First-principles data

Task: estimate the ωB97M-V//r²SCAN+rVV10 result for the etch reaction SnF4(s) + 2 Htfac(g) → SnF2(tfac)2(g) + 2 HF(g) (tfac = trifluoroacetylacetonate) of SnF4 bulk (space group I4/mmm) (remark: only r2SCAN+rVV10 has a lab check's verdict).
Answer: overall reaction energy per atom removed 1.00 eV